Simulation summary

| formula | symmetry | theory | remark | mixing energy relative to NbWMoMn and NbWMoFe in the F-43m structure [meV atom⁻¹] |
|---|---|---|---|---|
| Nb3W3Mo3MnFe2 | Imm2 | hybrid DFT (HSE06) | doubtful | -45.15 |